DFT results

Compound & Symmetry & Case & Theory & Remark & Magnetic moment [μB/atom] & expt. \\
\hline
trigonal CaInVF$_6$ & P312 & - & PBEsol+SOC & - & 0.22 & - \\
tetragonal MnCu & P4/mmm & fixed MnPd cell & DFT-LDA & - & 0.00 & - \\
tetragonal Fe$_2$Co$_3$ & I4/mmm & - & MS1 & - & 2.20 & - \\
monoclinic MgMn$_2$HgTe$_4$ & Pm & - & r2SCAN meta-GGA & not the ground state & 1.25 & - \\
rhombohedral NiO & R-3m & - & HSE06 hybrid DFT & - & 0.00 & - \\
tetragonal Ba$_3$Ti$_2$Se$_6$ & I4/mmm & - & r2SCAN meta-GGA & doubtful & 0.16 & - \\
cubic Co$_7$In & Fm-3m & fixed Rh$_7$In cell & HSEsol & - & 1.69 & - \\
HfFe5 & F-43m & +1.2% uniaxial strain along [110] & r2SCAN meta-GGA & - & 1.96 & - \\
orthorhombic FeAs$_2$O & Pmc2$_1$ & uniaxial strain ∥ [100]: -3.6% & HSE06+D3(BJ) & - & 0.00 & - \\
η-Mn$_3$N$_2$ & - & -1.5% biaxial strain parallel to (001) & r2SCAN meta-GGA & - & 0.00 & - \\
tetragonal MoPt$_2$Ni & P4/mmm & - & PBEsol+SOC & - & 0.33 & - \\
cubic Mn$_2$CoAl & F-43m & uniaxial strain ∥ [001]: -1% & WC & - & 1.86 & unstrained Mn2CoAl (inverse Heusler, F-43m): saturation moment per atom = 0.5 μB \\
trigonal CrTiSi$_3$C$_5$ & P3m1 & -1% biaxial strain parallel to (0001) & GGA-PBEsol & - & 0.20 & - \\
tetragonal MoFe$_4$ & I4/m & - & r2SCAN meta-GGA & doubtful & 1.79 & - \\
xenotime-type GdAsO$_4$ & - & +1.12% shear deformation between [110] and [001] & PBE0 & - & 1.17 & - \\
trigonal LaMnSbO$_6$ & P312 & - & B3PW91 & - & 0.33 & - \\
hexagonal Co$_3$N & P6$_3$22 & (11-20) in-plane biaxial strain of -2.25%, no out-of-plane cell relaxation & AM05 & - & 0.54 & - \\
hexagonal Mn3Ge & P63/mmc & -0.75% uniaxial strain along [0001] & GGA-PBEsol & - & 1.08 & unstrained Mn3Ge (D0_22, I4/mmm): saturation moment per atom = 0.23 μB (298 K, composition Mn3.4Ge) \\
Co2FeAl & P4/mmm & - & DFT-LDA & - & 1.17 & Co2FeAl (L2_1, Fm-3m): saturation moment per atom = 1.32 μB (4 K) \\
TiNbCoSi2 & I-4m2 & at 7.5 GPa & HSE06 hybrid DFT & - & 0.51 & - \\
tetragonal Cr$_3$CoSn$_2$ & P4mm & - & DFT-LDA & - & 0.00 & - \\
monoclinic Mn$_2$BiSe & C2/m & - & HSE06 hybrid DFT & - & 2.31 & - \\
CaReBr5Cl & P1 & on the lattice of CaMnBr5Cl & DFT-LDA & - & 0.38 & - \\
monoclinic MoTlOCl$_4$ & C2 & - & rVV10 & - & 0.14 & - \\
NiSnF6 & R-3 & at 10 GPa & GGA-PBEsol & - & 0.25 & - \\
monoclinic Cd$_2$MnICl$_5$ & Cm & - & HSE06 hybrid DFT & - & 0.56 & - \\
tetragonal Gd$_2$BiO$_2$ & I4/mmm & +2% biaxial strain parallel to (001) & PBEsol+SOC & - & 2.78 & - \\
orthorhombic TaTiPd$_4$Zn$_2$ & Cmmm & - & GGA-PBEsol & doubtful: it relaxed to a cell whose proportions differ from the given one's by over 8% & 0.06 & - \\
monoclinic Mn$_5$Mo & C2/m & - & GGA-PBEsol & - & 0.78 & - \\
monoclinic MnCoAs$_4$ & P2/m & - & rVV10 & - & 0.14 & - \\
cubic MoMn$_2$Al & Fm-3m & - & r2SCAN meta-GGA & doubtful & 1.33 & - \\
θ-MnN & - & - & WC & - & 0.00 & - \\